Simulation summary

B2 MoW by optB88-vdW (remark: doubtful) → Fermi-surface average of v_F 5.861 10⁵ m/s
CrN₂Nb [P-6m2, no. 187] by DFT (PBEsol) → Fermi-surface average of v_F 2.389 10⁵ m/s, largest atomic spin magnetic moment 0.573 Bohr magnetons